Calculated properties

hexagonal ScPt₂Sn₂ (No. 194) by r2SCAN meta-GGA → formation energy per atom -0.84 eV atom⁻¹
Zr3H2 (Immm) by r2SCAN meta-GGA → formation energy per atom -0.33 eV atom⁻¹
SiH3Cl (P21/c) by r2SCAN+D4 → formation energy per atom -0.38 eV atom⁻¹
hexagonal TaMoTe₂Se₂ (No. 187) by r2SCAN+rVV10 → formation energy per atom -0.62 eV atom⁻¹